DFT results

Q: What does PBEsol+DMFT give for CrFe3PtNi (#25) (at 2.5 GPa)?
A: The largest long-lived d-shell local moment in the paramagnetic state is 1.921 μ_B and the maximum instantaneous local moment of a d shell is 2.441 μ_B.

Task: estimate the PBEsol+DMFT result for NbFe3 (Pm-3m) (on the lattice of VFe3).
Answer: largest long-lived d-shell local moment in the paramagnetic state 0.533 μ_B, maximum instantaneous local moment of a d shell 1.800 μ_B and quasiparticle mass enhancement 1.770

Q: What does PBEsol+DMFT give for La2MnO4 (#69)?
A: The largest long-lived d-shell local moment in the paramagnetic state is 4.597 μ_B and the maximum instantaneous local moment of a d shell is 4.643 μ_B.

Q: What does PBEsol+DMFT give for Ni8CuAu3 (#187)?
A: The largest long-lived d-shell local moment in the paramagnetic state is 0.440 μ_B, the maximum instantaneous local moment of a d shell is 1.034 μ_B and the quasiparticle mass enhancement is 2.660.